First-principles data

Q: What does PBEsol ΔSCF on r2SCAN+rVV10 geometries give for a surface Mo atom (bonded to 10 Mo, and to Ga of the adsorbate; level with the adsorbate-free surface's top heavy atom; one of 2 alike) beside the adsorbed product of the step GaMe3 → GaMe2* + Me* on clean Mo(110) (coverage 0.89 per nm²) (remark: its lab check passed, but had no case like this; the product may have lower forms)?
A: The BE(Mo 3d5/2) relative to the Fermi edge with single-line experimental calibration is 227.67 eV and the Mo 3d5/2 CLS relative to the substrate component is -0.23 eV.